First-principles data

Ti diffusion along the Σ7 (0001) twist grain boundary in hcp Ru; DFT (PBEsol) (remark: the same calculation in r2SCAN missed its lab check); ΔE_seg (reference: most stable solute site in bulk Ru, negative = segregation favored) -0.37 eV